S₃SeSnW (No. 160)
functional: r2SCAN+D3(BJ)
electronic DOS in a window of about ±0.2 eV centered on the Fermi energy: 0.069 states/eV per atom

In₄NSb₃ (No. 160)
functional: DFT-r2SCAN
electronic DOS in a window of about ±0.2 eV centered on the Fermi energy: 0.154 states/eV per atom

CdPtSr₂ (No. 160)
functional: DFT-r2SCAN
electronic DOS in a window of about ±0.2 eV centered on the Fermi energy: 0.567 states/eV per atom

Ge3Si4C3 (R3m)
functional: WC
remark: doubtful
electronic DOS in a window of about ±0.2 eV centered on the Fermi energy: 0.143 states/eV per atom

Pd₅SeY (No. 123)
functional: DFT-PBEsol
electronic DOS in a window of about ±0.2 eV centered on the Fermi energy: 0.451 states/eV per atom

NiAs-type IrSn, external pressure of 12 GPa
functional: DFT-r2SCAN
electronic DOS in a window of about ±0.2 eV centered on the Fermi energy: 0.342 states/eV per atom
⟨vF⟩: 8.805 10⁵ m/s

CmPt₂ (No. 227), external pressure of 6 GPa
functional: WC
electronic DOS in a window of about ±0.2 eV centered on the Fermi energy: 0.496 states/eV per atom
spin polarisation near the Fermi level: -9.29 %
highest spin moment of any atom: 6.627 μ_B

AlRh₂Ta (No. 123), -1% [110] uniaxial strain
functional: LAK
electronic DOS in a window of about ±0.2 eV centered on the Fermi energy: 0.451 states/eV per atom
⟨vF⟩: 6.478 10⁵ m/s